Computed values

crystal, system, method, remark, ΔE_B(O 1s) with respect to the pristine-film O average [eV]
amorphous In-Ga-Zn oxide (In:Ga:Zn = 4:1:1), "O atom (of a hydroxyl; neighbours Zn at 2.05 Å (which has 4 O), In at 2.16 Å (6 O), In at 2.16 Å (6 O); H at 1.015 Å; 1.01 Å from the defect) at interstitial H (charge +1; as a hydroxyl; nearest metals Zn at 2.2 Å, Zn at 2.3 Å, In at 2.7 Å, In at 2.7 Å and In at 2.8 Å)", HSE06 ΔSCF on r2SCAN geometries, "a learned potential made the glass; includes a lasting rearrangement of the glass; without the cell's charged background, about 0.2 eV higher per unit of positive charge", 1.21